Within transition-state theory with Eckart tunneling on ωB97M-V//ωB97X-D3(BJ), the gas-phase reaction Si(CH3)2(N(CH3)2)2 + HOSiH2OSiH2OH → Si(CH3)2(N(CH3)2)(OSiH2OSiH2OH) + HN(CH3)2 (path: proton relay through the neighboring OH; second reactant: a molecular model of a pair of neighbouring silanols; surface modeled: silica) (remark: not checked against measurements; the direct proton transfer may be lower; a far lower saddle may exist) is found to have a log₁₀ of the rate coefficient in cm³ molecule⁻¹ s⁻¹ at 100 °C in the high-pressure limit of -29.2, a log₁₀ of the rate coefficient in cm³ molecule⁻¹ s⁻¹ at 200 °C in the high-pressure limit of -27.1, a log₁₀ of the rate coefficient in cm³ molecule⁻¹ s⁻¹ at 300 °C in the high-pressure limit of -25.7 and a log₁₀ of the rate coefficient in cm³ molecule⁻¹ s⁻¹ at 400 °C in the high-pressure limit of -24.7. Within transition-state theory with Eckart tunneling on ωB97M-V//ωB97X-D3(BJ), the gas-phase protolysis Ru(CH3)Cp(CO)2 + HI → RuCpI(CO)2 + CH4 (remark: this method missed its lab check on rates) is found to have a log₁₀ of the rate coefficient in cm³ molecule⁻¹ s⁻¹ at 100 °C in the high-pressure limit of -22.7, a log₁₀ of the rate coefficient in cm³ molecule⁻¹ s⁻¹ at 200 °C in the high-pressure limit of -20.8, a log₁₀ of the rate coefficient in cm³ molecule⁻¹ s⁻¹ at 300 °C in the high-pressure limit of -19.5 and a log₁₀ of the rate coefficient in cm³ molecule⁻¹ s⁻¹ at 400 °C in the high-pressure limit of -18.6. Within transition-state theory with Eckart tunneling on PW6B95-D3(BJ)//ωB97X-D3(BJ), the silyl-transfer reaction IrH(CO)4 + Si2H6 → Ir(SiH3)(CO)4 + SiH4 in the gas phase (remark: not checked against measurements) is found to have a log₁₀ of the rate coefficient in cm³ molecule⁻¹ s⁻¹ at 100 °C in the high-pressure limit of -45.3, a log₁₀ of the rate coefficient in cm³ molecule⁻¹ s⁻¹ at 200 °C in the high-pressure limit of -38.6, a log₁₀ of the rate coefficient in cm³ molecule⁻¹ s⁻¹ at 300 °C in the high-pressure limit of -34.2 and a log₁₀ of the rate coefficient in cm³ molecule⁻¹ s⁻¹ at 400 °C in the high-pressure limit of -31.1. the gas-phase oxidative addition IrH(CO)3 + HCl → IrH2Cl(CO)3 was studied in transition-state theory with Eckart tunneling on r2SCAN-D4//ωB97X-D3(BJ) (remark: the same calculation in ωB97M-V missed its lab check on rates; may be far slower at low pressure), where its log₁₀ of the rate coefficient in cm³ molecule⁻¹ s⁻¹ at 100 °C in the high-pressure limit equals -16.7, its log₁₀ of the rate coefficient in cm³ molecule⁻¹ s⁻¹ at 200 °C in the high-pressure limit equals -16.0, its log₁₀ of the rate coefficient in cm³ molecule⁻¹ s⁻¹ at 300 °C in the high-pressure limit equals -15.5 and its log₁₀ of the rate coefficient in cm³ molecule⁻¹ s⁻¹ at 400 °C in the high-pressure limit equals -15.1. Within transition-state theory with Eckart tunneling on PBE0-D3(BJ)//ωB97X-D3(BJ), the gas-phase abstraction CoCl2 + H → CoCl + HCl (remark: not checked against measurements; in ωB97M-V at 300 °C it's limited by collisions, so only an upper bound; overstated, as the saddle lies below the reactants) is found to have a log₁₀ of the rate coefficient in cm³ molecule⁻¹ s⁻¹ at 100 °C in the high-pressure limit of -8.7, a log₁₀ of the rate coefficient in cm³ molecule⁻¹ s⁻¹ at 200 °C in the high-pressure limit of -8.6, a log₁₀ of the rate coefficient in cm³ molecule⁻¹ s⁻¹ at 300 °C in the high-pressure limit of -8.6 and a log₁₀ of the rate coefficient in cm³ molecule⁻¹ s⁻¹ at 400 °C in the high-pressure limit of -8.5. Within transition-state theory with Eckart tunneling on r2SCAN-D4//ωB97X-D3(BJ), the abstraction reaction SiHF3 + H → SiF3 + H2 in the gas phase is found to have a log₁₀ of the rate coefficient in cm³ molecule⁻¹ s⁻¹ at 100 °C in the high-pressure limit of -11.0, a log₁₀ of the rate coefficient in cm³ molecule⁻¹ s⁻¹ at 200 °C in the high-pressure limit of -10.8, a log₁₀ of the rate coefficient in cm³ molecule⁻¹ s⁻¹ at 300 °C in the high-pressure limit of -10.7 and a log₁₀ of the rate coefficient in cm³ molecule⁻¹ s⁻¹ at 400 °C in the high-pressure limit of -10.6. the gas-phase oxidative addition Ir(acac)(cod) + NH3 → IrH(acac)(NH2)(cod) (acac: acetylacetonate, cod: 1,5-cyclooctadiene) was studied in transition-state theory with Eckart tunneling on ωB97M-V//ωB97X-D3(BJ) (remark: this method missed its lab check on rates; may be far slower at low pressure), where its log₁₀ of the rate coefficient in cm³ molecule⁻¹ s⁻¹ at 100 °C in the high-pressure limit equals -32.6, its log₁₀ of the rate coefficient in cm³ molecule⁻¹ s⁻¹ at 200 °C in the high-pressure limit equals -28.6, its log₁₀ of the rate coefficient in cm³ molecule⁻¹ s⁻¹ at 300 °C in the high-pressure limit equals -25.9 and its log₁₀ of the rate coefficient in cm³ molecule⁻¹ s⁻¹ at 400 °C in the high-pressure limit equals -23.9. the gas-phase abstraction Ru(cymene)(tmm) + CH3 → Ru(cyclo[C(C(CH3)2)CHCHC(CH3)CHCH])(tmm) + CH4 (cymene: p-cymene, tmm: trimethylenemethane) was studied in transition-state theory with Eckart tunneling on ωB97M-V//ωB97X-D3(BJ) (remark: not checked against measurements), where its log₁₀ of the rate coefficient in cm³ molecule⁻¹ s⁻¹ at 100 °C in the high-pressure limit equals -17.6, its log₁₀ of the rate coefficient in cm³ molecule⁻¹ s⁻¹ at 200 °C in the high-pressure limit equals -16.8, its log₁₀ of the rate coefficient in cm³ molecule⁻¹ s⁻¹ at 300 °C in the high-pressure limit equals -16.2 and its log₁₀ of the rate coefficient in cm³ molecule⁻¹ s⁻¹ at 400 °C in the high-pressure limit equals -15.7. Within transition-state theory with Eckart tunneling on PBE0-D3(BJ)//ωB97X-D3(BJ), the insertion channel of the gas-phase SiH2 + Ti(CH3)Cl3 reaction leading to Ti(SiH2Cl)(CH3)Cl2 (remark: the same calculation in ωB97M-V missed its lab check on rates; in ωB97M-V at 300 °C it's limited by collisions, so only an upper bound; overstated, as the saddle lies below the reactants; may be far slower at low pressure) is found to have a log₁₀ of the rate coefficient in cm³ molecule⁻¹ s⁻¹ at 100 °C in the high-pressure limit of -9.4, a log₁₀ of the rate coefficient in cm³ molecule⁻¹ s⁻¹ at 200 °C in the high-pressure limit of -9.3, a log₁₀ of the rate coefficient in cm³ molecule⁻¹ s⁻¹ at 300 °C in the high-pressure limit of -9.3 and a log₁₀ of the rate coefficient in cm³ molecule⁻¹ s⁻¹ at 400 °C in the high-pressure limit of -9.2. Within transition-state theory with Eckart tunneling on CCSD(T)//ωB97X-D3(BJ), the oxidative addition Pt(CH3)2(CO)2(g) + HCl(g) → PtH(CH3)2Cl(CO)2(g) (remark: the same calculation in ωB97M-V missed its lab check on rates; may be far slower at low pressure; its basis overbinds saddles with such heavy atoms, so the barrier is probably too low) is found to have a log₁₀ of the rate coefficient in cm³ molecule⁻¹ s⁻¹ at 100 °C in the high-pressure limit of -36.2, a log₁₀ of the rate coefficient in cm³ molecule⁻¹ s⁻¹ at 200 °C in the high-pressure limit of -31.3, a log₁₀ of the rate coefficient in cm³ molecule⁻¹ s⁻¹ at 300 °C in the high-pressure limit of -28.1 and a log₁₀ of the rate coefficient in cm³ molecule⁻¹ s⁻¹ at 400 °C in the high-pressure limit of -25.9. Within transition-state theory with Eckart tunneling on PBE0-D3(BJ)//ωB97X-D3(BJ), the oxidative addition IrCl(CO)2(g) + HCl(g) → IrHCl2(CO)2(g) (remark: the same calculation in ωB97M-V missed its lab check on rates; overstated, as the saddle lies below the reactants; may be far slower at low pressure) is found to have a log₁₀ of the rate coefficient in cm³ molecule⁻¹ s⁻¹ at 100 °C in the high-pressure limit of -9.8, a log₁₀ of the rate coefficient in cm³ molecule⁻¹ s⁻¹ at 200 °C in the high-pressure limit of -10.4, a log₁₀ of the rate coefficient in cm³ molecule⁻¹ s⁻¹ at 300 °C in the high-pressure limit of -10.9 and a log₁₀ of the rate coefficient in cm³ molecule⁻¹ s⁻¹ at 400 °C in the high-pressure limit of -11.2. Within transition-state theory with Eckart tunneling on PBE0-D3(BJ)//ωB97X-D3(BJ), the gas-phase protolysis Ru(C2H5)Cp(CO)2 + CH3CH(CH3)OH → Ru(CH3CH(CH3)O)Cp(CO)2 + C2H6 (remark: the same calculation in ωB97M-V missed its lab check on rates) is found to have a log₁₀ of the rate coefficient in cm³ molecule⁻¹ s⁻¹ at 100 °C in the high-pressure limit of -44.1, a log₁₀ of the rate coefficient in cm³ molecule⁻¹ s⁻¹ at 200 °C in the high-pressure limit of -38.2, a log₁₀ of the rate coefficient in cm³ molecule⁻¹ s⁻¹ at 300 °C in the high-pressure limit of -34.3 and a log₁₀ of the rate coefficient in cm³ molecule⁻¹ s⁻¹ at 400 °C in the high-pressure limit of -31.6. Within transition-state theory with Eckart tunneling on PBE0-D3(BJ)//ωB97X-D3(BJ), the gas-phase abstraction Ru(dmbd)(CO)3 + OH → Ru(CH3C(CH2)C(CH2)CH2)(CO)3 + H2O (dmbd: 2,3-dimethylbutadiene) (remark: not checked against measurements) is found to have a log₁₀ of the rate coefficient in cm³ molecule⁻¹ s⁻¹ at 100 °C in the high-pressure limit of -11.0, a log₁₀ of the rate coefficient in cm³ molecule⁻¹ s⁻¹ at 200 °C in the high-pressure limit of -11.4, a log₁₀ of the rate coefficient in cm³ molecule⁻¹ s⁻¹ at 300 °C in the high-pressure limit of -11.6 and a log₁₀ of the rate coefficient in cm³ molecule⁻¹ s⁻¹ at 400 °C in the high-pressure limit of -11.8. the gas-phase oxidative addition Co(CH2CHCH2)(CO)2 + SiH4 → CoH(CH2CHCH2)(SiH3)(CO)2 was studied in transition-state theory with Eckart tunneling on PBE0-D3(BJ)//ωB97X-D3(BJ) (remark: the same calculation in ωB97M-V missed its lab check on rates; part of the path wasn't followed, so the barrier may be higher; overstated, as the saddle lies below the reactants; may be far slower at low pressure), where its log₁₀ of the rate coefficient in cm³ molecule⁻¹ s⁻¹ at 100 °C in the high-pressure limit equals -12.6, its log₁₀ of the rate coefficient in cm³ molecule⁻¹ s⁻¹ at 200 °C in the high-pressure limit equals -12.9, its log₁₀ of the rate coefficient in cm³ molecule⁻¹ s⁻¹ at 300 °C in the high-pressure limit equals -13.0 and its log₁₀ of the rate coefficient in cm³ molecule⁻¹ s⁻¹ at 400 °C in the high-pressure limit equals -13.0. Within transition-state theory with Eckart tunneling on ωB97M-V//ωB97X-D3(BJ) (ωB97X-V for some structures), the gas-phase reaction MoOCl4 + Si(OH)(CH3)(OSiH3)2 → Mo(OSi(CH3)(OSiH3)2)(OH)Cl4 (second reactant: a molecular model of a silanol beside a methyl; surface modeled: a low-k organosilicate) (remark: not checked against measurements) is found to have a log₁₀ of the rate coefficient in cm³ molecule⁻¹ s⁻¹ at 100 °C in the high-pressure limit of -30.1, a log₁₀ of the rate coefficient in cm³ molecule⁻¹ s⁻¹ at 200 °C in the high-pressure limit of -27.4, a log₁₀ of the rate coefficient in cm³ molecule⁻¹ s⁻¹ at 300 °C in the high-pressure limit of -25.5 and a log₁₀ of the rate coefficient in cm³ molecule⁻¹ s⁻¹ at 400 °C in the high-pressure limit of -24.2. the gas-phase protolysis AlH(CH3)2 + HCOOH → Al(HCOO)(CH3)2 + H2 was studied in transition-state theory with Eckart tunneling on PW6B95-D3(BJ)//ωB97X-D3(BJ) (remark: the same calculation in ωB97M-V missed its lab check on rates; in ωB97M-V at 300 °C it's limited by collisions, so only an upper bound; part of the path wasn't followed, so the barrier may be higher; overstated, as the saddle lies below the reactants), where its log₁₀ of the rate coefficient in cm³ molecule⁻¹ s⁻¹ at 100 °C in the high-pressure limit equals -9.4, its log₁₀ of the rate coefficient in cm³ molecule⁻¹ s⁻¹ at 200 °C in the high-pressure limit equals -9.3, its log₁₀ of the rate coefficient in cm³ molecule⁻¹ s⁻¹ at 300 °C in the high-pressure limit equals -9.3 and its log₁₀ of the rate coefficient in cm³ molecule⁻¹ s⁻¹ at 400 °C in the high-pressure limit equals -9.2. the gas-phase abstraction Ru(CH2CHCHCH2)(PhEt) + Cl → Ru(cyclo[C(CH2CH2)CHCHCHCHCH])(CH2CHCHCH2) + HCl (PhEt: ethylbenzene) was studied in transition-state theory with Eckart tunneling on ωB97M-V//ωB97X-D3(BJ) (remark: not checked against measurements; the pair may be trapped as a complex), where its log₁₀ of the rate coefficient in cm³ molecule⁻¹ s⁻¹ at 100 °C in the high-pressure limit equals -11.1, its log₁₀ of the rate coefficient in cm³ molecule⁻¹ s⁻¹ at 200 °C in the high-pressure limit equals -11.4, its log₁₀ of the rate coefficient in cm³ molecule⁻¹ s⁻¹ at 300 °C in the high-pressure limit equals -11.5 and its log₁₀ of the rate coefficient in cm³ molecule⁻¹ s⁻¹ at 400 °C in the high-pressure limit equals -11.6. the oxidative addition PtCl2(CO)2(g) + H2(g) → PtH2Cl2(CO)2(g) was studied in transition-state theory with Eckart tunneling on PW6B95-D3(BJ)//ωB97X-D3(BJ) (remark: the same calculation in ωB97M-V missed its lab check on rates; may be far slower at low pressure), where its log₁₀ of the rate coefficient in cm³ molecule⁻¹ s⁻¹ at 100 °C in the high-pressure limit equals -31.7, its log₁₀ of the rate coefficient in cm³ molecule⁻¹ s⁻¹ at 200 °C in the high-pressure limit equals -27.5, its log₁₀ of the rate coefficient in cm³ molecule⁻¹ s⁻¹ at 300 °C in the high-pressure limit equals -24.7 and its log₁₀ of the rate coefficient in cm³ molecule⁻¹ s⁻¹ at 400 °C in the high-pressure limit equals -22.7. the reaction of SiHCl3 with H2O2 to form SiCl3OOH and H2 in the gas phase was studied in transition-state theory with Eckart tunneling on ωB97M-V//ωB97X-D3(BJ) (remark: this method missed its lab check on rates), where its log₁₀ of the rate coefficient in cm³ molecule⁻¹ s⁻¹ at 100 °C in the high-pressure limit equals -33.3, its log₁₀ of the rate coefficient in cm³ molecule⁻¹ s⁻¹ at 200 °C in the high-pressure limit equals -29.4, its log₁₀ of the rate coefficient in cm³ molecule⁻¹ s⁻¹ at 300 °C in the high-pressure limit equals -26.7 and its log₁₀ of the rate coefficient in cm³ molecule⁻¹ s⁻¹ at 400 °C in the high-pressure limit equals -24.8. the gas-phase abstraction SiH(N(CH3)2)3 + H → Si(N(CH3)2)3 + H2 was studied in transition-state theory with Eckart tunneling on PBE0-D3(BJ)//ωB97X-D3(BJ) (remark: part of the path wasn't followed, so the barrier may be higher), where its log₁₀ of the rate coefficient in cm³ molecule⁻¹ s⁻¹ at 100 °C in the high-pressure limit equals -9.6, its log₁₀ of the rate coefficient in cm³ molecule⁻¹ s⁻¹ at 200 °C in the high-pressure limit equals -9.6, its log₁₀ of the rate coefficient in cm³ molecule⁻¹ s⁻¹ at 300 °C in the high-pressure limit equals -9.6 and its log₁₀ of the rate coefficient in cm³ molecule⁻¹ s⁻¹ at 400 °C in the high-pressure limit equals -9.6. the gas-phase oxidative addition Rh(C2H4)2(acac) + NH3 → RhH(C2H4)2(acac)(NH2) (acac: acetylacetonate) was studied in transition-state theory with Eckart tunneling on r2SCAN-D4//ωB97X-D3(BJ) (remark: the same calculation in ωB97M-V missed its lab check on rates; may be far slower at low pressure), where its log₁₀ of the rate coefficient in cm³ molecule⁻¹ s⁻¹ at 100 °C in the high-pressure limit equals -32.7, its log₁₀ of the rate coefficient in cm³ molecule⁻¹ s⁻¹ at 200 °C in the high-pressure limit equals -28.6, its log₁₀ of the rate coefficient in cm³ molecule⁻¹ s⁻¹ at 300 °C in the high-pressure limit equals -25.8 and its log₁₀ of the rate coefficient in cm³ molecule⁻¹ s⁻¹ at 400 °C in the high-pressure limit equals -23.8. Within transition-state theory with Eckart tunneling on PBE0-D3(BJ)//ωB97X-D3(BJ), the gas-phase reaction Hf(CH3)2Cp2 + Si(OH)(OSiH3)3 → Hf(CH3)Cp2(OH) + Si(CH3)(OSiH3)3 (second reactant: a molecular model of a lone silanol; surface modeled: silica) (remark: not checked against measurements) is found to have a log₁₀ of the rate coefficient in cm³ molecule⁻¹ s⁻¹ at 100 °C in the high-pressure limit of -27.6, a log₁₀ of the rate coefficient in cm³ molecule⁻¹ s⁻¹ at 200 °C in the high-pressure limit of -25.8, a log₁₀ of the rate coefficient in cm³ molecule⁻¹ s⁻¹ at 300 °C in the high-pressure limit of -24.7 and a log₁₀ of the rate coefficient in cm³ molecule⁻¹ s⁻¹ at 400 °C in the high-pressure limit of -23.8. the reaction of MoO2F2 with HCl to form MoO2ClF and HF in the gas phase was studied in transition-state theory with Eckart tunneling on PW6B95-D3(BJ)//ωB97X-D3(BJ) (remark: the same calculation in ωB97M-V missed its lab check on rates), where its log₁₀ of the rate coefficient in cm³ molecule⁻¹ s⁻¹ at 100 °C in the high-pressure limit equals -19.1, its log₁₀ of the rate coefficient in cm³ molecule⁻¹ s⁻¹ at 200 °C in the high-pressure limit equals -17.9, its log₁₀ of the rate coefficient in cm³ molecule⁻¹ s⁻¹ at 300 °C in the high-pressure limit equals -17.0 and its log₁₀ of the rate coefficient in cm³ molecule⁻¹ s⁻¹ at 400 °C in the high-pressure limit equals -16.4. Within transition-state theory with Eckart tunneling on CCSD(T)//ωB97X-D3(BJ), Si(CH3)4 + Si2H6 → SiH(CH3)3 + CH3SiH2SiH3 (gas-phase ligand exchange) (remark: not checked against measurements) is found to have a log₁₀ of the rate coefficient in cm³ molecule⁻¹ s⁻¹ at 100 °C in the high-pressure limit of -56.8, a log₁₀ of the rate coefficient in cm³ molecule⁻¹ s⁻¹ at 200 °C in the high-pressure limit of -47.9, a log₁₀ of the rate coefficient in cm³ molecule⁻¹ s⁻¹ at 300 °C in the high-pressure limit of -42.0 and a log₁₀ of the rate coefficient in cm³ molecule⁻¹ s⁻¹ at 400 °C in the high-pressure limit of -37.9. Within transition-state theory with Eckart tunneling on PW6B95-D3(BJ)//ωB97X-D3(BJ), the gas-phase silylation MoO2Cl2 + SiH2Cl2 → MoO2(SiHCl2)Cl + HCl (remark: not checked against measurements) is found to have a log₁₀ of the rate coefficient in cm³ molecule⁻¹ s⁻¹ at 100 °C in the high-pressure limit of -37.4, a log₁₀ of the rate coefficient in cm³ molecule⁻¹ s⁻¹ at 200 °C in the high-pressure limit of -32.6, a log₁₀ of the rate coefficient in cm³ molecule⁻¹ s⁻¹ at 300 °C in the high-pressure limit of -29.4 and a log₁₀ of the rate coefficient in cm³ molecule⁻¹ s⁻¹ at 400 °C in the high-pressure limit of -27.1. Within transition-state theory with Eckart tunneling on PBE0-D3(BJ)//ωB97X-D3(BJ) (ωB97X-V for some structures), the gas-phase oxidative addition MoCp(CO)(NO) + CH4 → MoH(CH3)Cp(CO)(NO) (remark: the same calculation in ωB97M-V missed its lab check on rates; may be far slower at low pressure) is found to have a log₁₀ of the rate coefficient in cm³ molecule⁻¹ s⁻¹ at 100 °C in the high-pressure limit of -12.2, a log₁₀ of the rate coefficient in cm³ molecule⁻¹ s⁻¹ at 200 °C in the high-pressure limit of -12.4, a log₁₀ of the rate coefficient in cm³ molecule⁻¹ s⁻¹ at 300 °C in the high-pressure limit of -12.5 and a log₁₀ of the rate coefficient in cm³ molecule⁻¹ s⁻¹ at 400 °C in the high-pressure limit of -12.5. Within transition-state theory with Eckart tunneling on ωB97M-V//ωB97X-D3(BJ), the insertion channel of the gas-phase SiH2 + RhCl(PF3)2 reaction leading to Rh(SiH2Cl)(PF3)2 (remark: this method missed its lab check on rates; in ωB97M-V at 300 °C it's limited by collisions, so only an upper bound; overstated, as the saddle lies below the reactants; may be far slower at low pressure) is found to have a log₁₀ of the rate coefficient in cm³ molecule⁻¹ s⁻¹ at 100 °C in the high-pressure limit of -9.4, a log₁₀ of the rate coefficient in cm³ molecule⁻¹ s⁻¹ at 200 °C in the high-pressure limit of -9.3, a log₁₀ of the rate coefficient in cm³ molecule⁻¹ s⁻¹ at 300 °C in the high-pressure limit of -9.3 and a log₁₀ of the rate coefficient in cm³ molecule⁻¹ s⁻¹ at 400 °C in the high-pressure limit of -9.2. Within transition-state theory with Eckart tunneling on PBE0-D3(BJ)//ωB97X-D3(BJ), the gas-phase ligand exchange MoO2(acac)2 + Si2H6 → MoH(O)2(acac) + CH3C(O)CHC(CH3)OSiH2SiH3 (acac: acetylacetonate) (remark: not checked against measurements; part of the path wasn't followed, so the barrier may be higher) is found to have a log₁₀ of the rate coefficient in cm³ molecule⁻¹ s⁻¹ at 100 °C in the high-pressure limit of -33.1, a log₁₀ of the rate coefficient in cm³ molecule⁻¹ s⁻¹ at 200 °C in the high-pressure limit of -29.3, a log₁₀ of the rate coefficient in cm³ molecule⁻¹ s⁻¹ at 300 °C in the high-pressure limit of -26.8 and a log₁₀ of the rate coefficient in cm³ molecule⁻¹ s⁻¹ at 400 °C in the high-pressure limit of -25.0. Within transition-state theory with Eckart tunneling on PBE0-D3(BJ)//ωB97X-D3(BJ), the gas-phase reaction Ru(chd)(CO)2 + Si(NH2)(OSiH3)3 → RuH(NHSi(OSiH3)3)(chd)(CO)2 (second reactant: a molecular model of an amino group on oxide; surface modeled: silicon oxynitride; chd: 1,3-cyclohexadiene) (remark: not checked against measurements; the pair has a much lower bound form, so the molecule may stay on the site instead) is found to have a log₁₀ of the rate coefficient in cm³ molecule⁻¹ s⁻¹ at 100 °C in the high-pressure limit of -26.2, a log₁₀ of the rate coefficient in cm³ molecule⁻¹ s⁻¹ at 200 °C in the high-pressure limit of -24.5, a log₁₀ of the rate coefficient in cm³ molecule⁻¹ s⁻¹ at 300 °C in the high-pressure limit of -23.3 and a log₁₀ of the rate coefficient in cm³ molecule⁻¹ s⁻¹ at 400 °C in the high-pressure limit of -22.4. Within transition-state theory with Eckart tunneling on ωB97M-V//ωB97X-D3(BJ), the gas-phase oxygen transfer Rh(acac)(CO) + N2O → RhO(acac)(CO) + N2 (acac: acetylacetonate) (remark: this method missed its lab check on rates; spin-contaminated; needs a change of spin, so may be far slower) is found to have a common logarithm of the limiting high-pressure second-order rate constant in cm³/(molecule·s) at 100 °C via the singlet pathway of -21.4, a common logarithm of the limiting high-pressure second-order rate constant in cm³/(molecule·s) at 200 °C via the singlet pathway of -19.7, a common logarithm of the limiting high-pressure second-order rate constant in cm³/(molecule·s) at 300 °C via the singlet pathway of -18.6 and a common logarithm of the limiting high-pressure second-order rate constant in cm³/(molecule·s) at 400 °C via the singlet pathway of -17.8. the gas-phase silylation Ru(dmpd)2 + SiH4 → Ru(SiH3)(dmpd) + Hdmpd (Hdmpd: 2,4-dimethyl-1,3-pentadiene, dmpd: 2,4-dimethylpentadienyl) was studied in transition-state theory with Eckart tunneling on PW6B95-D3(BJ)//ωB97X-D3(BJ) (remark: not checked against measurements; in ωB97M-V at 300 °C it's limited by the products' separation, so only an upper bound; part of the path wasn't followed, so the barrier may be higher), where its log₁₀ of the rate coefficient in cm³ molecule⁻¹ s⁻¹ at 100 °C in the high-pressure limit equals -30.4, its log₁₀ of the rate coefficient in cm³ molecule⁻¹ s⁻¹ at 200 °C in the high-pressure limit equals -24.8, its log₁₀ of the rate coefficient in cm³ molecule⁻¹ s⁻¹ at 300 °C in the high-pressure limit equals -21.3 and its log₁₀ of the rate coefficient in cm³ molecule⁻¹ s⁻¹ at 400 °C in the high-pressure limit equals -19.1. the gas-phase ligand exchange NbF5 + Si2H6 → NbHF4 + SiH3SiH2F was studied in transition-state theory with Eckart tunneling on CCSD(T)//ωB97X-D3(BJ) (remark: not checked against measurements; its basis overbinds saddles with such heavy atoms, so the barrier is probably too low), where its log₁₀ of the rate coefficient in cm³ molecule⁻¹ s⁻¹ at 100 °C in the high-pressure limit equals -24.4, its log₁₀ of the rate coefficient in cm³ molecule⁻¹ s⁻¹ at 200 °C in the high-pressure limit equals -22.2, its log₁₀ of the rate coefficient in cm³ molecule⁻¹ s⁻¹ at 300 °C in the high-pressure limit equals -20.8 and its log₁₀ of the rate coefficient in cm³ molecule⁻¹ s⁻¹ at 400 °C in the high-pressure limit equals -19.7.